First-principles data

CsRbIn2Br4 (C2) by DFT-PBEsol => one-third of the trace of the high-frequency dielectric tensor 3.938, static refractive index n(0) averaged over directions 1.984
Ba1 Ga2 Si2 (Cmcm, #63) by rev-vdW-DF2 (remark: doubtful: it includes the strain energy of another functional's geometry) => E_f -0.33 eV atom⁻¹
Ge2 Si2 Ta1 Ti3 (Pmm2, #25), neutral vacant Si site (site 2 of 2), 32-atom cell by DFT-PBEsol => average DOS within approximately ±0.4 eV of the Fermi level 0.664 states/eV per atom
Bi1 Ca2 Pd2 (C2/c, #15) by DFT-PBEsol (remark: without LO-TO splitting) => ω_max(Γ) 193 cm-1
Nb5 S2 (P-1, #2), neutral S interstitial, 28-atom cell by DFT-r2SCAN => largest host-atom relaxation distance 0.549 angstrom
C1 Fe1 Ge2 Mn1 Sc2 (Cm, #8) by PBEsol+DMFT => calculated E_g 0.00 eV
Ag2Cu7 (Immm), (001) surface, 12.5 Å film by DFT-PBEsol => work function 4.27 eV
Sc4BBi2 (I4/mmm), (001) surface, 15.0 Å film by r2SCAN+SOC => average DOS within approximately ±0.2 eV of the Fermi level 0.712 states/eV per atom
Na1 Rh1 S2 (R-3m, #166), neutral antisite Rh on the S sublattice, 28-atom cell by DFT-HSE06 => calculated highest occupied to lowest unoccupied eigenvalue gap 1.720 eV, net magnetic moment of the simulation cell (spin only) 1 Bohr magnetons, maximum local spin moment 0.896 Bohr magnetons
(010)-oriented La2 Pd2 Rh1 Sn3 Y1 surface (Amm2, #38), 19.6 Å film by r2SCAN+SOC (remark: doubtful: it includes the strain energy of another functional's geometry) => surface energy γ 1.14 J/m²
ordered GaAs0.5Sb0.5 (P21, #4) by r2SCAN+D3(BJ) => V/N 20.6 Å³/atom
(110)-oriented Pb3 Se1 Te2 surface (P4/nmm, #129), 9.6 Å film by DFT-r2SCAN => electron affinity χ 3.65 eV
L12 TaRh3 (Pm-3m, #221) by DFT-PBEsol => average DOS within approximately ±0.4 eV of the Fermi level 0.601 states/eV per atom
(10-10)-oriented Ir1 Pt2 surface (P-3m1, #164), 7.2 Å film by r2SCAN+SOC => work function 5.52 eV
Ag2 Al4 Ni1 (I4mm, #107) by v2-sregTM => average DOS within approximately ±0.2 eV of the Fermi level 0.400 states/eV per atom
ordered In0.625Ga0.375As (Pm, #6) by DFT-PBEsol => calculated highest occupied to lowest unoccupied eigenvalue gap 0.000 eV